{"compound": "NaGe5", "space_group": "P-421m", "system": "+1% uniaxial strain along [110]", "method": "PBEsol", "volume [Å³/atom]": 20.6}
{"compound": "orthorhombic barium titanium oxide", "space_group": "Amm2", "system": "[010] axis strained uniaxially by +3%", "method": "LDA", "computed band gap [eV]": 2.44, "experiment": "unstrained BaTiO3 (perovskite, P4mm): band gap = 3.22 eV"}